DFT-HSE06 gives La on the Ca site (La_Ca) in monoclinic CaAcAgTe3 (#11) an ε(1+/0) − Ev of 1.45 eV and an Ec − ε(1+/0) of 0.03 eV. DFT-r2SCAN predicts that hexagonal GdScO3 (gadolinium scandium oxide) (#194) has a shortest Sc–O bond length of 2.05 Å and a shortest Gd–O bond length of 2.32 Å. DFT-r2SCAN predicts that a neutral Sc vacancy defect (Vac_Sc) in rhombohedral ScFe6Ge4 (#166) (Sc-rich chemical potentials) has a formation energy before geometry optimization of 2.80 eV and a ΔM_tot of 0.0 μ_B. DFT-r2SCAN gives the orthorhombic Zr3Co (010) surface (#63) (terminated by Zr over 2 Zr) a Co magnetic moment (topmost sites, within atomic spheres) of 0.13 μ_B. DFT-r2SCAN predicts that the (100) surface of La2MgPd4Al3 (P-4m2) (ending in LaMgPd2Al over LaPd2Al2 and, on the other side, ending in LaPd2Al2 over LaMgPd2Al) has a mean surface energy γ of 1.17 J/m2 and a mean direction-averaged surface stress (tensile positive) of 0.9 N/m. DFT-r2SCAN gives the thiospinel CuIr2S4 (100) surface (#227) (terminated by Cu over 2 S) a work function of 4.76 eV. r2SCAN with HSE06 band edges predicts that Ca on the Rb site (Ca_Rb) in triclinic RbH2I3O9 (#1) (on the 1a site, fractional coordinates 0.28, 0.63, 0.3) has an ε(1+/1-) − Ev of 2.93 eV and an Ec − ε(1+/1-) of 1.91 eV. DFT-r2SCAN gives a neutral Al vacancy defect (Vac_Al) in monoclinic La3Ga4Al7 (#12) (4i, frac. coords. 0.33 0 0.97, μ_Al at the Al-rich limit) a formation energy before geometry optimization of 0.75 eV.